DFT results

At the GGA-PBEsol level, In2Al4P3As3 [Cm] (remark: doubtful: it includes the strain energy of another functional's geometry) shows an energy of formation of -0.4 eV/atom.

According to GGA-PBE, Si2CGe [Pmn21] (remark: doubtful: it includes the strain energy of another functional's geometry) has an energy of formation of 0.2 eV/atom.

At the DFT-LDA level, GaSc3O6 [R-3] (remark: doubtful: it includes the strain energy of another functional's geometry) shows an energy of formation of -3.4 eV/atom.

At the RPBE level, Ni2GeSi [P21/m] (remark: doubtful: it includes the strain energy of another functional's geometry) shows an energy of formation of -0.3 eV/atom.

As measured, NiSi2 (Fm-3m) has a formation enthalpy of -94.2 kJ/mol (298 K). According to GGA-PBEsol, CaF2-type nickel disilicide has an energy of formation of -0.5 eV/atom.

At the optB88-vdW level, a sheet of GaInSe2 [P63mc] (1 monolayer) (remark: doubtful: it includes the strain energy of another functional's geometry) shows an energy of formation of -0.4 eV/atom.

According to MACE-MPA-0 (machine-learned potential), a sheet of As4Se3S3 has an energy of formation of -0.1 eV/atom.

According to GGA-PBE, NbCu3Se2S2 [Cmm2] has an energy of formation of -0.6 eV/atom.

Experimentally, NbN (phase not stated) has a formation enthalpy of -236.4 kJ/mol (298.15 K). According to r²SCAN+rVV10, WC-type NbN [P-6m2] has an energy of formation of -1.4 eV/atom.

At the GGA-PBEsol level, a sheet of Ga3Te2S shows an energy of formation of -0.4 eV/atom.

According to SevenNet-0 (machine-learned potential), Li4H3O3Cl [P21/m] has an energy of formation of -1.7 eV/atom.

According to PW91, Bi2NbTa [Pc] has an energy of formation of 0.4 eV/atom.

At the GGA-PBEsol level, SnSiO4 [P21/c] shows an energy of formation of -2.2 eV/atom.

At the MACE-MPA-0 (machine-learned potential) level, BaFe2S3 [Cmcm] shows an energy of formation of -1.0 eV/atom.

At the GGA-PBEsol level, Zr2TiGeO8 [Pmmm] (remark: doubtful: it includes the strain energy of another functional's geometry) shows an energy of formation of -2.9 eV/atom.

According to GGA-PBE, Hf2CN [R-3m] (remark: doubtful: it includes the strain energy of another functional's geometry) has an energy of formation of -1.5 eV/atom.

At the GGA-PBE level, ZnPt3S4O2 [Amm2] shows an energy of formation of -0.4 eV/atom.

At the GGA-PBE level, In3Al3As2PBi3 [Cm] shows an energy of formation of -0.1 eV/atom.

According to PET-OMAD-S+D3(BJ) (machine-learned potential), GaAlAg2Te4 [I-4] has an energy of formation of -0.1 eV/atom.

According to MS2, Ga2AlP3 [Cc] (remark: doubtful: it includes the strain energy of another functional's geometry) has an energy of formation of -0.5 eV/atom.

At the PET-OMat-S (machine-learned potential) level, Si4SnGe3 [Fmm2] shows an energy of formation of 0.1 eV/atom.

At the DFT-LDA level, LaSrSi4 [P2/c] shows an energy of formation of -0.6 eV/atom.

At the PET-OMat-S (machine-learned potential) level, InAlSc4N6 [C2] shows an energy of formation of -1.4 eV/atom.

According to DFT-LDA, CuTa [R-3m] (remark: doubtful: it includes the strain energy of another functional's geometry) has an energy of formation of 0.3 eV/atom.